According to PBEsol on r2SCAN geometries, the model's only Al atom bonded to three O, one Al and one W in the amorphous Al2O3 in a stack of amorphous Al2O3 between W(110) electrodes (remark: atoms' shifts narrowly missed their lab check; one small model of the interface; the stack has a lower, rebuilt form; the shift's zero is unsure by a few tenths of an eV; the frozen core made Al's shifts 12% off in test molecules) has an initial-state Al 2p binding-energy shift (relative to the mean line 3 to 5.5 Å from the metal in the amorphous Al2O3) of -0.91 eV.
At the PBEsol on r2SCAN geometries level, the model's only Al atom bonded to three O and three Ru in the amorphous Al2O3 in a stack of a-Al2O3 between ruthenium (0001) contacts (remark: atoms' shifts narrowly missed their lab check; one small model of the interface; the stack has a lower, rebuilt form; the shift's zero is unsure by a few tenths of an eV; the frozen core made Al's shifts 12% off in test molecules) shows an initial-state Al 2p binding-energy shift (relative to the mean line 3 to 5.5 Å from the metal in the amorphous Al2O3) of -0.38 eV.